formula & space group & case & method & eQV_zz/h at the ⁷⁵As nucleus [MHz] & local spin population from Voronoi analysis [electrons] \\
\hline
zinc-blende GaAs & F-43m & interstitial Ir, charge +2, spin 1/2, about Cs symmetry, nucleus: As with 4 Ga at 2.45 to 2.46 Å, 6.19 Å from the atom with the most spin, mean of 2 alike & PBEsol on HSE06 geometries & 8.55 & 0.020 \\